{"compound": "HfPd2Cu", "space_group": "P4/mmm", "method": "DFT (r2SCAN)", "principal EFG component Vzz at the Hf site [×10²¹ V/m²]": 11.8, "Hf quadrupolar asymmetry parameter ηQ": 0.00, "absolute value of the nuclear quadrupole coupling constant of hafnium [MHz]": 959, "highest Hf NQR frequency [MHz]": 206, "principal EFG component Vzz at the Pd site [×10²¹ V/m²]": -5.66, "Pd quadrupolar asymmetry parameter ηQ": 0.00}
{"compound": "ThPdAl", "space_group": "P-62m", "method": "DFT (r2SCAN)", "ħω_p [eV]": 2.97, "rms band velocity at the Fermi level [×10⁵ m/s]": 3.95, "electrical resistivity times electron MFP [×10⁻¹⁶ Ω m²]": 24.1, "lowest plasma frequency ωp [eV]": 2.43, "Drude plasma energy (maximum over directions) [eV]": 3.83, "product of resistivity and electron mean free path along the most favourable axis [×10⁻¹⁶ Ω m²]": 14.3}
{"compound": "C8H12FNO4S", "space_group": "P-1", "method": "r2SCAN+rVV10", "hull distance [meV per atom]": 254, "crystal binding energy relative to isolated atoms [eV per atom]": 4.50, "ρ [g/cm³]": 1.65}
{"compound": "Cs2Rb3AgCl6", "space_group": "C2/m", "method": "r2SCAN+rVV10", "hull distance [meV per atom]": 72, "crystal binding energy relative to isolated atoms [eV per atom]": 3.22, "ρ [g/cm³]": 3.32}
{"compound": "V2CoGa", "space_group": "Immm", "method": "DFT (r2SCAN)", "closest V–Co contact distance [Å]": 2.52, "closest Co–Ga contact distance [Å]": 2.57}
{"compound": "MgZrMn2Ge2", "space_group": "P4mm", "method": "DFT (r2SCAN)", "normalized volume derivative of the magnetic moment, (V/M)(dM/dV)": 0.85, "B [GPa]": 91.6}
{"compound": "In4BrCl3", "space_group": "Pmn21", "method": "r2SCAN+rVV10", "mean In Bader volume [Å3]": 31.0, "mean Br Bader volume [Å3]": 33.0, "mean Cl Bader volume [Å3]": 28.4}
{"compound": "Li4PrEr3Te8", "space_group": "R-3m", "method": "r2SCAN+rVV10", "closest Li–Te contact distance [Å]": 2.97, "closest Er–Te contact distance [Å]": 3.05, "closest Pr–Te contact distance [Å]": 3.15}
{"compound": "ScCoGe", "space_group": "P4/nmm", "method": "DFT (r2SCAN)", "density of electronic states at εF [per eV per atom]": 0.35}
{"compound": "K4HgSb2", "space_group": "R-3m", "system": "121Sb Mössbauer resonance", "method": "r2SCAN+rVV10", "Sb isomer shift relative to InSb [mm/s]": 0.57, "Sb quadrupole coupling constant [mm/s]": -10.37, "principal EFG component Vzz at the Sb site [×10²¹ V/m²]": 23.7, "Sb quadrupolar asymmetry parameter ηQ": 0.00}
{"compound": "Y2NiB10", "space_group": "Pbam", "method": "DFT (r2SCAN)", "density of electronic states at εF [per eV per atom]": 0.16}
{"compound": "CaNiRu", "space_group": "Imma", "method": "DFT (r2SCAN)", "interband part of Im ε(ω) at a photon energy of 0.5 eV": 48, "interband part of Im ε(ω) at a photon energy of 0.75 eV": 29, "interband part of Im ε(ω) at a photon energy of 1 eV": 36, "interband part of Im ε(ω) at a photon energy of 1.25 eV": 38, "interband part of Im ε(ω) at a photon energy of 1.5 eV": 33, "interband part of Im ε(ω) at a photon energy of 2 eV": 21}
{"compound": "C17H11IN6", "space_group": "Cc", "method": "r2SCAN+rVV10", "energy offset between the first and second valence bands [eV]": 0.00}
{"compound": "LaRhPdSnAs", "space_group": "P4/nmm", "method": "DFT (r2SCAN)", "remark": "metallic, and in good metals electrons carry most of the heat", "Pugh's ductility index (B/G)": 3.48, "longitudinal sound velocity vL [km/s]": 4.28, "transverse speed of sound [km/s]": 1.95, "average speed of sound [km/s]": 2.20, "θD [K]": 238, "minimum phonon thermal conductivity [W/(m K)]": 0.60}
{"compound": "PtAlSn", "space_group": "F-43m", "method": "DFT (r2SCAN)", "N_5d(EF) of Pt in states/(eV·Pt atom)": 0.14, "N_3p(EF) of Al in states/(eV·Al atom)": 0.27, "N_5s(EF) of Sn in states/(eV·Sn atom)": 0.051, "N_5p(EF) of Sn in states/(eV·Sn atom)": 0.40}
{"compound": "Ba2Mg6CuZn", "space_group": "Fm-3m", "method": "DFT (r2SCAN)", "⟨q_Bader⟩(Ba) [e]": 0.92, "⟨q_Bader⟩(Mg) [e]": 1.00, "⟨q_Bader⟩(Cu) [e]": -4.17, "⟨q_Bader⟩(Zn) [e]": -3.64}
{"compound": "Na2AgScF6", "space_group": "R3", "method": "DFT (r2SCAN)", "closest Sc–F contact distance [Å]": 2.01, "closest Na–F contact distance [Å]": 2.22, "closest Ag–F contact distance [Å]": 2.36}
{"compound": "Sc5SeS5", "space_group": "C2/m", "method": "DFT (r2SCAN)", "bulk modulus B [GPa]": 86}
{"compound": "NASICON-type Na4Zr2Si3O12", "method": "DFT (r2SCAN)", "hull distance [meV per atom]": 2, "crystal binding energy relative to isolated atoms [eV per atom]": 6.02, "ρ [g/cm³]": 3.39}
{"compound": "BaIr2Ga2", "space_group": "I4/mmm", "method": "DFT (r2SCAN)", "unscreened Drude plasma energy [eV]": 2.66, "smallest principal value of unscreened ħω_p [eV]": 2.45, "energy of the lowest plasmon mode [eV]": 12.29, "total solar absorptance of an opaque surface [%]": 45, "visible light transmission (VLT) through a 10 nm film [%]": 25, "spectral extent of optical hyperbolicity [eV]": 0.00}
{"compound": "Ti2MoIn", "space_group": "P4/mmm", "method": "DFT (r2SCAN)", "mean Ti Bader volume [Å3]": 11.6, "mean Mo Bader volume [Å3]": 22.1, "mean In Bader volume [Å3]": 24.3}
{"compound": "AgGaSiO4", "space_group": "I-4", "method": "DFT (r2SCAN)", "heat of formation [eV per atom]": -2.06}
{"compound": "In2Sn3Cl8", "space_group": "C2/m", "method": "r2SCAN+rVV10", "chlorine 3p occupation number per atom": 5.4, "centre of gravity of the occupied Cl 3p states with respect to the top of the valence band [eV]": -3.08}
{"compound": "KTbS2", "space_group": "R-3m", "method": "r2SCAN+rVV10", "⟨q_Bader⟩(K) [e]": 0.80, "⟨q_Bader⟩(Tb) [e]": 1.96, "⟨q_Bader⟩(S) [e]": -1.38}
{"compound": "K2LaAcS4", "space_group": "P2/m", "method": "r2SCAN+rVV10", "atomic volume [Å³/atom]": 29.7}
{"compound": "Sc4IrPt2Zn", "space_group": "R-3m", "method": "DFT (r2SCAN)", "elastic constant C11 [GPa]": 214, "elastic constant C12 [GPa]": 101, "elastic constant C13 [GPa]": 93.8, "elastic constant C33 [GPa]": 216, "elastic constant C44 [GPa]": 52.7, "elastic constant C14 [GPa]": -6.8}
{"compound": "Zr2NiRh5", "space_group": "Pbam", "method": "DFT (r2SCAN)", "400–700 nm absorption cross section per volume of a sphere in water in the small-particle limit [μm²/μm³]": 9.9, "700–1350 nm absorption cross section per volume of a sphere in water in the small-particle limit [μm²/μm³]": 4.1}
{"compound": "Ce2AtBr5", "space_group": "Pm", "method": "r2SCAN+U", "centre of gravity of the occupied Br 4p states with respect to the top of the valence band [eV]": -2.46}
{"compound": "BaFe2AsP", "space_group": "I4mm", "method": "DFT (r2SCAN)", "principal EFG component Vzz at the As site [×10²¹ V/m²]": -0.74, "As quadrupolar asymmetry parameter ηQ": 0.97, "absolute value of the nuclear quadrupole coupling constant of arsenic [MHz]": 5.60, "highest As NQR frequency [MHz]": 3.21, "principal EFG component Vzz at the P site [×10²¹ V/m²]": -0.39, "P quadrupolar asymmetry parameter ηQ": 0.54}
{"compound": "C6H11N7O4", "space_group": "P-1", "method": "r2SCAN+rVV10", "carbon 2p occupation number per atom": 1.9, "centre of gravity of the occupied C 2p states with respect to the top of the valence band [eV]": -6.96, "hydrogen 1s occupation number per atom": 0.4, "centre of gravity of the occupied H 1s states with respect to the top of the valence band [eV]": -8.67, "oxygen 2p occupation number per atom": 4.8, "centre of gravity of the occupied O 2p states with respect to the top of the valence band [eV]": -4.53}
{"compound": "Cm6WO12", "space_group": "R-3", "method": "DFT (r2SCAN)", "M_tot [μB per formula unit]": 0.00}
{"compound": "CsK2InBr6", "space_group": "R3", "method": "r2SCAN+rVV10", "⟨q_Bader⟩(Cs) [e]": 0.85, "⟨q_Bader⟩(K) [e]": 0.85, "⟨q_Bader⟩(In) [e]": 1.56, "⟨q_Bader⟩(Br) [e]": -0.69}